First-principles data

crystal  space group  system  method  remark  result
pristine Ta(110) slab  -  band of the symmetric Ta-C stretch of CH bonded to two C and two Ta (mixed with the skeletal bend at CH bonded to two C and two Ta; the higher in wavenumber of 2 such; one mode per cell) at the reacting site after the step RuCp2 → Ru(C5H5)* + C5H5*, in-plane cell area of 1.2 nm²  rev-vdW-DF2  the product may have lower forms  mean bond length ⟨r⟩ of the stretching bonds 2.376 angstrom
trimolybdenum silicide  Pm-3n  Cr<sub>3</sub>Si structure, sheared on the (001) plane in the [010] direction, all other stresses zero  RPBE  past the first instability in r2SCAN  true stress in shear at 31.5% strain 21.3 GPa; true stress in shear at 35% strain 21.5 GPa; true stress in shear at 38.5% strain 21.3 GPa; true stress in shear at 42% strain 20.5 GPa
gas-phase proton-transfer reaction PtF<sub>6</sub> + HCOOH → Pt(HCOO)F<sub>5</sub> + HF  -  -  transition-state theory with Eckart tunneling on ωB97M-V//ωB97X-D3(BJ)  this method missed its lab check on rates; overstated, as the saddle lies below the reactants; strong spin-orbit coupling is left out  log10 of the bimolecular rate constant in cm³/(molecule·s) at 100 °C (high-pressure limit) -10.2; log10 of the bimolecular rate constant in cm³/(molecule·s) at 200 °C (high-pressure limit) -10.6; log10 of the bimolecular rate constant in cm³/(molecule·s) at 300 °C (high-pressure limit) -10.8; log10 of the bimolecular rate constant in cm³/(molecule·s) at 400 °C (high-pressure limit) -11.0
silicon  -  Te-Bi pair (Te<sub>Si</sub>–Bi<sub>Si</sub>), spin state with total moment 1 μB for defect charge +2 and 0 μB for defect charge +1  HSE06 hybrid DFT  one charge is never the lowest (negative U); it has rearranged away from the named sites; the pair isn't bound at some charges; one vibration describes it poorly; such barriers missed their lab check, and real ones can be far lower  classical h⁺ capture barrier (CCD curve crossing, q<sub>initial</sub> = +1) 0.11 eV; Marcus hole-capture barrier, q = +1 0.09 eV
nickel  Fm-3m  under [211] uniaxial tensile stress  RPBE  not checked against measurements; in PBEsol an instability sets in before the peak  engineering strain corresponding to the ideal tensile strength 20 %
α-cristobalite SiO<sub>2</sub> (101) with silanol number α<sub>OH</sub> = 4.9 nm⁻² (single silanols)  -  O atom (in C5H5O3Ru; bonded to 2 O) of the adsorbed product of the step O-Ru(C5H5)* + O3 → O-Ru(C5H5O3)* (earlier: RuCp2 binds at O-H and loses Cp as CpH), 0.61 nm⁻² coverage  r2SCAN ΔSCF on r2SCAN+rVV10 geometries  its lab check passed, but had no case like this; the product may have lower forms; less sure, as electrons probably drifted into a level that the hole pulls down  O 1s binding energy (referenced to the vacuum level of the adsorbate-free surface, calibrated to one measured line) 540.23 eV; O 1s CLS relative to the substrate component 2.26 eV; O 1s final-state shift vs. the substrate line -0.58 eV
intermediate in the aqueous oxidation of the Si-Si bond of SiF3-Si(SiH3)(GeH3)2 (a cluster model of SiGe) by peracetic acid  -  3 further explicit waters, etchant at 1 mol/L, multistep oxidation; at this point: adduct  ωB97M-V/SMD//B3LYP-D4  -  Wiberg bond order between the central Si and the leaving Si 0.84; IAO atomic charge at the Si centre 1.68 e; IAO-derived partial atomic charge on the Si being displaced -0.19 e; Si-O Wiberg bond order (new bond) 0.49
Al at the Σ3 (112)[1-10] symmetric tilt grain boundary (coherent twin) in bcc W  -  sitting substitutionally on W positions, solute excess counted as 8.13 solute atoms per nm²  PBEsol + Landauer transport  the same calculation in r2SCAN missed its lab check on pure metals' clean boundaries; may not be converged  excess specific resistance relative to the clean boundary 0.643 fΩ m²; ASR (area-specific resistance) 1.61 fΩ m²; average probability of electron reflection 59.7 %; G/A (Landauer) 0.3714 ×10¹⁵ S/m²